First-principles data

Compound & Case & Method & Remark & Result \\
\hline
a-SiO$_2$ with 4.1 surface OH sites per nm² & band of the antisymmetric C-H stretch of CH3 bonded to N (the highest in wavenumber of 3 such; one mode per cell) at the reacting site before the step O-H* + (O)2Hf(NEtMe)2* → (O)3Hf(NEtMe)* + HNEtMe (earlier: Hf(NEtMe)4 binds at O-H and loses NEtMe as HNEtMe, then the grafted group loses NEtMe as HNEtMe to another O-H), in-plane cell area of 1.5 nm² & r2SCAN+rVV10 & such values missed their lab check in r2SCAN+rVV10; one small patch, and a learned potential made the glass & harmonic vibrational wavenumber ν̃ 3111 cm-1; Morse-corrected vibrational frequency 2975 cm-1; harmonic frequency ω of the deuterated analog (D for H) 2301 cm-1 \\
amorphous In-Ga-Zn-O (In:Ga:Zn = 5:1:3) & In atom (bonded to 6 O at 2.08 to 2.37 Å), quenched structure 6, no defects & HSE06 on r2SCAN geometries & such values missed their lab check, which had only other elements; a learned potential made the glass & C_Q (e²qQ/h) of ¹¹⁵In 231 MHz \\
Ga_Sn in a puckered SnSe single layer without substrate & - & rev-vdW-DF2 & not checked against measurements & q = 0 formation energy w.r.t. solid Ga and α-Sn 0.54 eV \\
ferroelectric orthorhombic hafnia & W-on-Hf substitution, charge -2, spin 1, about C1 symmetry, nucleus: Hf with 7 O at 2.08 to 2.27 Å, 3.78 Å from the atom with the most spin & DD-PBE0 on HSE06 geometries & hardly checked against measurements for such a metal; this charge is never the stable one; the electron may be partly the host's own; the isotropic part lacks core polarization & isotropic component of the ¹⁷⁷Hf hyperfine tensor 5.78 MHz; ¹⁷⁷Hf anisotropic hyperfine parameter b (A∥ = a + 2b) 0.40 MHz \\